First-principles data

crystal  space group  functional  electron band mass [m0]
rhombohedral Na4BaAs2  R-3m  r2SCAN  0.13
tetragonal Zn2CdHgS4  P-42m  PBEsol  0.11